## triclinic PS$_4$Y (P-1)
r2SCAN with spin–orbit coupling results
spin splitting of the valence band: 0.00 meV
VB spin-splitting coefficient α: 0.00 eV Å
conduction-band spin splitting Δ$_c$: 0.00 meV
linear spin-splitting coefficient of the conduction band: 0.00 eV Å

## tetragonal In$_2$Se$_5$ (I4/m)
r2SCAN with spin–orbit coupling results
spin splitting of the valence band: 0.00 meV
VB spin-splitting coefficient α: 0.00 eV Å
conduction-band spin splitting Δ$_c$: 0.00 meV
linear spin-splitting coefficient of the conduction band: 0.00 eV Å

## triclinic C$_7$H$_7$Cl$_5$Ru (P-1)
r2SCAN with spin–orbit coupling results
spin splitting of the valence band: 0.00 meV
VB spin-splitting coefficient α: 0.00 eV Å
conduction-band spin splitting Δ$_c$: 0.00 meV
linear spin-splitting coefficient of the conduction band: 0.00 eV Å

## monoclinic Na$_2$O$_6$Pt$_2$Zn (C2/m)
r2SCAN with spin–orbit coupling results
spin splitting of the valence band: 0.00 meV
VB spin-splitting coefficient α: 0.00 eV Å
conduction-band spin splitting Δ$_c$: 0.00 meV
linear spin-splitting coefficient of the conduction band: 0.00 eV Å

## triclinic C$_{18}$H$_{24}$CdN$_{10}$O$_6$ (P-1)
r2SCAN with spin–orbit coupling results
spin splitting of the valence band: 0.00 meV
VB spin-splitting coefficient α: 0.00 eV Å
conduction-band spin splitting Δ$_c$: 0.00 meV
linear spin-splitting coefficient of the conduction band: 0.00 eV Å

## rhombohedral Al$_2$Cl$_8$GaRb (R-3)
r2SCAN with spin–orbit coupling results
spin splitting of the valence band: 0.00 meV
VB spin-splitting coefficient α: 0.00 eV Å
conduction-band spin splitting Δ$_c$: 0.00 meV
linear spin-splitting coefficient of the conduction band: 0.00 eV Å

## ZrIrZnAl (F-43m)
r2SCAN with spin–orbit coupling results
spin splitting of the valence band: 0.00 meV
conduction-band spin splitting Δ$_c$: 8 meV
linear spin-splitting coefficient of the conduction band: 0.20 eV Å

## C14H16Cl2N2O6 (P-1)
r2SCAN with spin–orbit coupling results
spin splitting of the valence band: 0.00 meV
VB spin-splitting coefficient α: 0.00 eV Å
conduction-band spin splitting Δ$_c$: 0.00 meV
linear spin-splitting coefficient of the conduction band: 0.00 eV Å